Computed values

| compound | space group | theory | adsorption energy of undissociated H₂ with the run's XC functional [eV] |
|---|---|---|---|
| Hg₂SnSe₄(001) slab | #82 | r2SCAN+rVV10 | -0.07 |